We ran DFT (PBEsol) on orthorhombic Ti$_{2}$NbVSi$_{4}$ (Pmmm, no. 47) (-3% equibiaxial strain in (010)) and found that its D(E) averaged from about 0.2 eV below to about 0.2 eV above E$_{F}$ is 0.475 states/eV per atom, its E(ε) − E(0) is 30.34 meV atom⁻¹ and its mean in-plane stress σ$_{∥}$ (positive = tensile) is -12.43 GPa.
When Sc4PSeS2 (P2/m) (-2% biaxial strain in the (100) plane) is calculated with DFT (PBEsol), the D(E) averaged from about 0.2 eV below to about 0.2 eV above E$_{F}$ is 0.394 states/eV per atom, the E(ε) − E(0) is 7.258 meV atom⁻¹ and the mean in-plane stress σ$_{∥}$ (positive = tensile) is -3.187 GPa.
We ran SCAN+rVV10 on Ge3Si3C2 (Pm) and found that its D(E) averaged from about 0.2 eV below to about 0.2 eV above E$_{F}$ is 0.128 states/eV per atom.
We ran DFT (PBEsol) on TaCoNiAl (F-43m) and found that its D(E) averaged from about 0.2 eV below to about 0.2 eV above E$_{F}$ is 0.981 states/eV per atom and its avg. Fermi velocity v$_{F}$ is 2.226 10⁵ m/s.
We ran HSE06 hybrid DFT on orthorhombic Sn$_{3}$S (Pmm2, no. 25) (+3% equibiaxial strain in (001), other strain components zero) (remark: doubtful: the k-mesh, or the interpolation on it, may be too coarse) and found that its D(E) averaged from about 0.2 eV below to about 0.2 eV above E$_{F}$ is 0.299 states/eV per atom and its avg. Fermi velocity v$_{F}$ is 9.942 10⁵ m/s.
We ran DFT (PBEsol) on trigonal ZnGeSe (P3m1, no. 156) and found that its D(E) averaged from about 0.2 eV below to about 0.2 eV above E$_{F}$ is 0.326 states/eV per atom, its avg. Fermi velocity v$_{F}$ is 8.334 10⁵ m/s, its G$_{VRH}$ is 33.15 GPa, its VRH-averaged elastic modulus E is 85.33 GPa, its elastic stiffness c11 is 107.6 GPa and its elastic stiffness c12 is 31.10 GPa.
When V5Cr3 (P4/mmm) (+2% uniaxial strain along [110], other dimensions held) is calculated with DFT (PBEsol), the D(E) averaged from about 0.2 eV below to about 0.2 eV above E$_{F}$ is 1.153 states/eV per atom, the E(ε) − E(0) is 3.916 meV atom⁻¹ and the σ$_{uniaxial}$ (tensile > 0) is 5.206 GPa.
We ran r2SCAN meta-GGA on Co2Nb3Ge4 (C2/m) (on the lattice of Co2Hf3Ge4) and found that its D(E) averaged from about 0.2 eV below to about 0.2 eV above E$_{F}$ is 0.518 states/eV per atom, its spin polarization P close to the Fermi level is 0.58 % and its maximum local spin moment is 0.870 Bohr magnetons.
We ran r2SCAN meta-GGA on TiNb2Si2 (P4/mbm) (-2.25% biaxial strain in the (001) plane) and found that its D(E) averaged from about 0.2 eV below to about 0.2 eV above E$_{F}$ is 0.250 states/eV per atom, its E(ε) − E(0) is 20.63 meV atom⁻¹ and its mean in-plane stress σ$_{∥}$ (positive = tensile) is -9.502 GPa.
When tetragonal AgPt$_{4}$Zn$_{3}$ (I4/mmm, no. 139) is calculated with DFT (PBEsol), the D(E) averaged from about 0.2 eV below to about 0.2 eV above E$_{F}$ is 0.270 states/eV per atom.
When B2 RuGa (Pm$\bar{3}$m, no. 221) (-0.75% equibiaxial strain in (001)) is calculated with r2SCAN meta-GGA, the D(E) averaged from about 0.2 eV below to about 0.2 eV above E$_{F}$ is 0.831 states/eV per atom, the avg. Fermi velocity v$_{F}$ is 5.106 10⁵ m/s, the E(ε) − E(0) is 1.684 meV atom⁻¹ and the mean in-plane stress σ$_{∥}$ (positive = tensile) is -2.457 GPa.
We ran MS1 on trigonal HfV$_{3}$Mg$_{2}$C$_{2}$ (P3m1, no. 156) (at the lattice parameters of HfV$_{3}$Pb$_{2}$C$_{2}$) and found that its D(E) averaged from about 0.2 eV below to about 0.2 eV above E$_{F}$ is 0.616 states/eV per atom.